optB88-vdW on rev-vdW-DF2 geometries run on clean (110) facet of RuAl, ordered monolayer of the amine C8H19N (R-NH2 → RNH2*, R = octyl), 5.32 × 10¹⁴ molecules/cm², 2 per cell (remark: not checked against measurements; r2SCAN+rVV10's magnetism here may be an artefact; noisy by about 0.05 eV) finished: work function Φ of the uncoated substrate = 4.91 eV